Crystal, Space group, Theory, Calculated density [g/cm^3], Mean nearest-neighbour distance [Å], Lattice parameter along the a axis [Å], Lattice parameter b [Å], Cell parameter along the c axis [Å], β angle of the conventional unit cell [°]
monoclinic Ga5AlN5P, "Cm, monoclinic", PBE, 5.107, 1.989, 12.27, 3.317, 7.923, 106.1